Calculated properties

| Crystal | Case | Functional | Remark | ¹⁷⁷Hf principal hyperfine coupling constant (smallest in magnitude) [MHz] | ¹⁷⁷Hf HFC principal value Aii (second largest in magnitude) [MHz] | ¹⁷⁷Hf HFC principal value Aii (greatest in magnitude) [MHz] |
|---|---|---|---|---|---|---|
| monoclinic hafnia | Nᵢ-Hᵢ, charge +1, spin 1/2, about C1 symmetry, nucleus: Hf with 7 O at 2.05 to 2.33 Å and 1 N at 2.18 Å, 2.18 Å from the atom with the most spin | HSE06 | this charge is never the stable one; the isotropic part lacks core polarization | -11.7 | -12.7 | -12.9 |